## antipolar o-Hf₀.₅Zr₀.₅O₂ (100) film (Pbca, freestanding, 4 cation layers thick), indices defined for lattice constants 10.0, 5.2, 5.1 Å, hafnium and zirconium occupying alternate planes, nothing adsorbed
LDA on r²SCAN+rVV10 geometries results
remark: not checked against measurements
γ_surf (mean of both faces): 2.0 J/m^2
total energy relative to the bulk m-phase (P21/c): 872.9 meV per cation
E_rel of the parent crystal (reference: bulk monoclinic P21/c): 26.8 meV per cation
abs. face-to-face vacuum-level offset: 0.00 eV

## lanthanum–iridium neutral-atom pair in isolation, lowest-energy electronic solution found
scalar-relativistic r²SCAN results
energy gap between the two lowest electronic configurations found at 0.4 Å: 0.02 eV
energy gap between the two lowest electronic configurations found at 0.45 Å: 0.89 eV
energy gap between the two lowest electronic configurations found at 0.5 Å: 0.01 eV
energy gap between the two lowest electronic configurations found at 0.7 Å: 0.78 eV
energy gap between the two lowest electronic configurations found at 0.8 Å: 0.28 eV
energy gap between the two lowest electronic configurations found at 0.9 Å: 0.32 eV

## intermediate 1 in the scission of the B-N bond of SiBN (cluster model B(OH)₂-NHSiH₃) by the HF₂⁻ anion in an aqueous medium, 3 further explicit waters, etchant at 1 mol/L, associative path; at this point: adduct
ωB97M-V/SMD//B3LYP-D4 results
Wiberg bond order between the central B and the leaving N: 0.84
intrinsic atomic orbital (IAO) charge on the B center: 0.89 e
q_IAO(leaving N): -1.04 e
WBI of the newly formed B–F bond: 0.69

## gas-phase reaction Ru(cyclo[CHCHCHCHN])(EtCp) + Si(OH)4 → Ru(OSi(OH)3)(EtCp) + cyclo[CHCHCHCHNH], second reactant: a molecular model of a silanol, in a model with no Si-H; surface modeled: silica
PW6B95-D3(BJ)//ωB97X-D3(BJ) results
remark: not checked against measurements; the saddle lies below the separated products
enthalpy of the singlet transition state relative to the separated reactants at 298 K: 87.3 kJ mol⁻¹

## a free-standing (100) film of 8 cation layers cut from tetragonal (P42/nmc) ZrO2, indexed on a 3.6 × 3.6 × 5.2 Å cell, with 5 H2O taken up on each face per 37 Å² cell
r²SCAN+rVV10 results
remark: not checked against measurements
interlayer relaxation between cation layers 1 and 2 relative to the bulk (numbered from the surface, averaged over both faces): -5.7 %
interlayer relaxation between cation layers 2 and 3 relative to the bulk (numbered from the surface, averaged over both faces): 2.8 %
interlayer relaxation between cation layers 3 and 4 relative to the bulk (numbered from the surface, averaged over both faces): -2.0 %
interlayer relaxation between cation layers 4 and 5 relative to the bulk (numbered from the surface, averaged over both faces): 2.0 %

## H2S adsorbed on fluorinated hexagonal La2O3(0001), with 15.0 F per nm², coverage 0.83 per nm², intact
RPBE-D3//r²SCAN+rVV10 results
remark: not checked against measurements; one of several forms of this termination; the surface is metastable, as it has a lower form
energy of adsorption, negative when adsorption is favorable: -0.41 eV

## amorphous In-Zn oxide (In:Zn = 1:1), O atom (neighbours Zn at 2.03 Å (which has 4 O), In at 2.09 Å (5 O), In at 2.19 Å (6 O), In at 2.27 Å (6 O)), defect-free, quenched sample 1, 1 eV broadening, energy scale calibrated to ZnO's measured peak
LAK with a full core hole on r²SCAN geometries results
remark: such values missed their lab check; a learned potential made the glass
O K-edge XANES onset energy at σ = 0.25 Mb: 531.60 eV
centroid energy of the O K-edge absorption spectrum between 528 and 548 eV: 538.19 eV
energy of the 1st of 3 peaks in the oxygen K-edge X-ray absorption spectrum: 533.7 eV
absorption peak position E_peak at the O K edge (peak 2 of 3): 536.1 eV
position of the 3rd of 3 oxygen K-edge X-ray absorption peaks: 538.6 eV

## AlAs (F-43m), hexagonal stacking inclusion, four layers thick, on (111), both interfaces combined
r2SCAN results
remark: not checked against measurements
planar fault energy: 56.8 mJ/m²
unrelaxed fault energy: 58.4 mJ/m²

## the reaction CH3C(CH2)NC(CH3)NCCH3* → CH3CNC(CH3)NC(CH2)CH2* + H* on Ni-terminated δ-Ni2Si(100) (axes b < a < c)
r²SCAN+rVV10//rev-vdW-DF2 results
remark: the same calculation in rev-vdW-DF2 missed its lab check
transition-state energy relative to the adsorbed reactant: 0.93 eV

## Ca substituting for Al at the 180° domain wall on (21-30) in wurtzite AlN, IDB* with kinks 2.5 u.c. apart, migration step = shift of the existing kinks, q = -1, A_wall = 82 Å² per defect
HSE06 on r²SCAN+rVV10 geometries results
remark: not checked against measurements; uncorrected for its images' field, which can attract the wall
binding energy of the defect to the domain wall, positive for attraction: 0.134 eV
absolute energy difference between the two domains: 0.000 eV

## Rh3InPbS2 (R-3m), r2SCAN structure
LAK + Boltzmann transport with a constant mean free path results
remark: not checked against measurements
transverse ordinary magnetoresistance Δρ/ρ0 (three-axis mean, B × mean free path = 100 T·nm): 1.6 %
transverse ordinary magnetoresistance Δρ/ρ0 (three-axis mean, B × mean free path = 1000 T·nm): 66 %
orbital LMR at B × MFP = 100 T nm (mean of three axes): 0.50 %
orbital LMR at B × MFP = 1000 T nm (mean of three axes): 9.0 %

## wurtzite AlN (P6₃mc), Ge-for-Al substitution next to an O-for-N substitution, charge state 0
r2SCAN results
remark: such values missed their lab check
initial-state chemical shift of the nitrogen 1s binding energy for one atom 2.7 Å from the centre of the defect, referenced to the perfect lattice: 0.31 eV
initial-state chemical shift of the nitrogen 1s binding energy for one atom 2.8 Å from the centre of the defect, referenced to the perfect lattice: 0.28 eV
initial-state N 1s core-level binding-energy shift relative to the perfect crystal (single atom 2.9 Å from the defect center, lower value of the 2 inequivalent sites at that distance): 0.12 eV
initial-state N 1s core-level shift (CLS, binding-energy scale) from pristine bulk for one atom in the shell 2.9 Å from the defect center, higher in value of the shell's 2 site classes: 0.24 eV
initial-state chemical shift of the nitrogen 1s binding energy for one atom 3.4 Å from the centre of the defect, referenced to the perfect lattice: -0.13 eV
initial-state chemical shift of the nitrogen 1s binding energy for one atom 3.5 Å from the centre of the defect, referenced to the perfect lattice: -0.13 eV

## perovskite SrTiO3 with 1 La for Sr and 1 Al for Ti in 4 formula units, lowest arrangement found, (001) film clamped to the lattice of SrMoO3, space group P1, pseudocubic axes a ≤ b
r²SCAN+rVV10 results
remark: not checked against measurements; for one orientation of the dopants; omits the quantum motion that keeps real SrTiO3 non-polar; includes local shifts around the defects
mean Ti polar displacement along the a axis: 0.070 Å
average polar displacement of Ti along b: 0.053 Å
average polar shift of Ti in the c direction: 0.005 Å

## amorphous GeS2, reaction Ge-S + H2O → Ge-OH + H-S of one molecule with one Ge-S bond, at one 2.15 Å bond picked for a low transition state, with the attacked Ge bonded to 3 S, and the leaving S to 2 Ge at an angle of 105° to the bond, with the molecule beside it, before it reacts
r²SCAN+rVV10 results
remark: a learned potential made the glass
Bader atomic charge Q of the attacked germanium centre: 1.58 e
q_Bader(leaving S): -0.68 e
Bader charge of the molecule-derived O: -1.29 e
net Bader charge on the transferring H: 0.66 e

## B-doped stepped Ru(10-15) (one dopant atom on the Ru site 3.9 Å below the surface)
rev-vdW-DF2 results
remark: this method missed its lab check on pure metals
ΔE for host + BH₃(g) → host with B in place of one Ru + 3/2 H₂(g) + Ru(s): 0.89 eV

## aqueous half-reaction [VO2Cl2(OH)]²⁻ + H⁺ + e⁻ ⇌ [VOCl2(OH)2]²⁻
r²SCAN-D4/SMD//B3LYP-D4 with 12 explicit outer waters results
remark: the method's mean absolute error on like measurements is 0.30 V
standard redox potential (vs. SHE): 0.44 V

## wurtzite Al0.67Sc0.33N with La on 16.7% of the cation sites, (0001) film at -2% biaxial strain, one quasi-random Al24Sc16La8N48 cell
r²SCAN+rVV10 results
remark: not checked against measurements
open-circuit LA velocity along c, vL^D: 7.51 km s⁻¹

## aqueous C3H10N2, singlet; ligand, in any protonation state: 1,3-diaminopropane
ωB97M-V/SMD//B3LYP-D4 with no outer waters results
E_HOMO: -8.864 eV
energy of the lowest unoccupied molecular orbital (which may be diffuse): 1.436 eV
continuum solvation free energy ΔG_solv: -39.0 kJ mol⁻¹
dipole moment: 2.44 D

## the gas-phase dissociation MoO(OH)2 → MoO(OH) + OH
ωB97M-V//ωB97X-D3(BJ) results
remark: not checked against measurements; a ground state's spin is unsure
bond dissociation energy at 0 K: 4.39 eV

## initially bare Ir(111), after adsorbing 11.8 Br per nm², 0.76 nm² cell
r²SCAN+rVV10 results
remark: a rebuilt layer, which a real surface needn't reach; from a provisional projection
initial-state average ICOHP of the back bonds to Ir left unbroken, for surface Ir that gains 1 added Br neighbors: -1.53 eV
mean ICOHP of the intact Ir–Ir back bonds after modification, for surface Ir bonded to 1 added Br: -1.51 eV

## gas-phase dissociation HfCpMe⁻ → HfMe + Cp⁻
ωB97M-V//ωB97X-D3(BJ) results
remark: not checked against measurements
dissociation energy D_0: 2.92 eV

## 4H-SiC (P6₃mc), V_{Si}-mediated Sn_{Si} diffusion, path: the lowest for long-range travel within one plane, charge 0
r2SCAN results
remark: a rival form or path lies close; the supercell may bias an open shell's anisotropy; not checked against measurements
lowest principal component of the activation elastic dipole tensor, transition state minus the orientation average of the ground state (positive if the crystal expands): 6.1 eV
middle principal value of the elastic dipole difference between the transition state and the orientational average of the ground state, positive for expansion: 9.8 eV
largest principal value of the saddle-point elastic dipole tensor relative to the orientationally averaged ground-state dipole tensor (positive for lattice expansion): 34.3 eV

## reaction Mo(N(CH3)2)3(NH2)* → Mo(N(CH3)2)3* + NH2* on Mo/N-terminated β-Mo2N(001)
rev-vdW-DF2 results
remark: this method missed its lab check
transition-state energy relative to the adsorbed reactant: 0.55 eV

## Cl-terminated Si₀.₅Ge₀.₅(100)-(2×1) surface with one Cl per dimer atom, etch step (*Si)2(*SiCl)GeCl + Cl(g) → Ge-Cl-Si, with the radical bridging the two atoms whose bond has parted (Cl• breaking the Ge-Si dimer bond, from the Ge side), 1.22 nm² cell, Ge site starting with one 2.16 Å bond to Cl and 2.40, 2.41 and 2.46 Å bonds to Si
rev-vdW-DF2//r²SCAN+rVV10 results
remark: not checked against measurements; its electronic state is in doubt; one random arrangement of the alloy; other bonds change too; without the halogen atom's spin-orbit coupling
reaction energy from the separated reactants to the product: -1.55 eV

## amorphous Si₄₂C₁₀O₆₄ cell representing H-free SiOC with 9 at.% C, one N2 molecule, closest guest–host pair N···O at 2.56 Å, in one cell's bottleneck, bounded by a ring of 10 Si, 1 C and 9 O and centred 2.35 Å from the nearest atom of the glass without the guest
rev-vdW-DF2 on r²SCAN+rVV10 geometries results
remark: not checked against measurements; the glass is a bond-switching model; for the intact gas, which may also react with the glass
overall permeation barrier along the optimal minimum-energy path (MEP) through the glass, referenced to the isolated gas species: 0.78 eV
overall diffusion barrier along the optimal minimum-energy path (MEP) through the glass, referenced to the lowest-energy site: 1.09 eV

## Nb₆Zn₇ (R-3m), DFT-r2SCAN optimised crystal structure
LAK results
ballistic conductance per unit area across the (0001) plane: 0.265 ×10¹⁵ S/m²
ballistic conductance per unit area across the (10-10) plane: 0.203 ×10¹⁵ S/m²
ballistic conductance per unit area across the (11-20) plane: 0.201 ×10¹⁵ S/m²
ballistic conductance per unit area across the (10-11) plane: 0.207 ×10¹⁵ S/m²

## amorphous phase of In-Ga-Zn-O with 2:1:1 cation stoichiometry, O atom (bonded to 3 In and 1 Ga; 2.78 Å from the defect) at an O vacancy (charge +2; the missing O was bonded to 2 In and 2 Zn; nearest metals Zn at 2.2 Å, Zn at 2.4 Å, In at 2.5 Å, In at 2.7 Å and Ga at 2.9 Å)
HSE06 on r²SCAN geometries results
remark: such values missed their lab check; a learned potential made the glass; includes a lasting rearrangement of the glass
¹⁷O NMR quadrupolar coupling parameter C_Q: 2.70 MHz

## the gas-phase dissociative ionization e⁻ + CoI → Co⁺ + I + 2 e⁻
PBE0-D3(BJ)//ωB97X-D3(BJ) results
remark: not checked against measurements; includes a large, rough spin-orbit shift
reaction threshold energy from thermochemistry at 0 K: 10.40 eV

## TaP (I4₁md), free-standing [100] nanowire (d = 0.78 nm), longitudinal transport at 300 K, one 10-atom Ta₅P₅ unit per period
PBEsol on rescaled r²SCAN geometries results
remark: not checked against measurements; very sensitive to the Fermi level
conductance in the ballistic limit: 2.43 G₀
Sharvin conductance per unit area: 0.403 ×10¹⁵ S/m²
specific ballistic conductance (G/A) divided by its bulk value: 7.90
relative conductivity σ/σ_bulk (constant-τ approximation, same τ for both): 7.34

## RuAl (Pm-3m), P trapped at a vacancy of Al, P next to 8 Ru and 6 Al
r2SCAN results
smallest ħω of the three localized P modes in a rigid host lattice: 30 meV
P vibrational energy ħω (middle of three modes, frozen host lattice): 30 meV
highest vibrational mode energy ħω of P (host atoms fixed): 30 meV

## bare TiN(100), reaction [C5H4N]* + Ru(chd)(CO)3 → [C5H4N]Ru(chd)(CO)2* + CO (Ru(chd)(CO)3 = tricarbonyl(1,3-cyclohexadiene)ruthenium) at a full inhibitor layer of pyridine (bound by pyridine → C5H4N* + ½ H2; 4.5 per nm²), less one molecule per cell,, 1.78 nm² cell, gas at 10 Pa
transition-state theory on optB88-vdW//r²SCAN+rVV10 results
remark: not checked against measurements; a by-product's leaving isn't counted; a spectator ligand has slipped on or left its metal; from a constrained structure, not a true saddle; other bonds change too; with estimated vibrations
log₁₀ of the net reaction rate per surface site (s⁻¹) at 150 °C, side reactions ignored: -25.5
log₁₀ of the net reaction rate per surface site (s⁻¹) at 250 °C, side reactions ignored: -21.2
log₁₀ of the net reaction rate per surface site (s⁻¹) at 350 °C, side reactions ignored: -18.2

## amorphous SiO₂ with 4.1 OH per 100 Å² of surface, reaction [CH3O3S]* + MoO2Cl2 → Cl* + [CH3O3S]MoO2Cl at a full inhibitor layer of methanesulfonic acid (bound by MeSO3H + OH* → CH3SO3* + H2O; 3.4 per nm²), less one molecule per cell,, 1.45 nm² surface unit cell, gas-phase pressure of 10 Pa
transition-state theory on optB88-vdW//r²SCAN+rVV10 results
remark: not checked against measurements; one patch of a glass that a learned potential made; the slab has a lower form; with estimated vibrations
log₁₀ of the net reaction rate per surface site (s⁻¹) at 250 °C, side reactions ignored: -8.2
log₁₀ of the net reaction rate per surface site (s⁻¹) at 400 °C, side reactions ignored: -6.6
log₁₀ of the net reaction rate per surface site (s⁻¹) at 550 °C, side reactions ignored: -5.6